Simulation summary

Compound & Case & Method & Bond length Ru-O [Å] & Shortest bond length Ru-Ru [Å] & Longest bond length Ru-Ru [Å] & Shortest bond length Ru-C (to the adsorbate) [Å] & Longest bond length Ru-C (to the adsorbate) [Å] & Bond length Ru-Ru (to the adsorbate) [Å] \\
\hline
(2×2)-O/Ru(0001) (0.25 ML, hcp hollow) & surface Ru atom (bonded to O and 9 Ru, and to 2 C and Ru of the adsorbate; 1.0 Å below the adsorbate-free surface's top heavy atom; one of 3 alike) beside intact adsorbed tricarbonyl(1,3-cyclohexadiene)ruthenium, 0.99 nm⁻² coverage & r2SCAN+rVV10 & 2.05 & 2.69 & 2.81 & 2.22 & 2.26 & 2.72 \\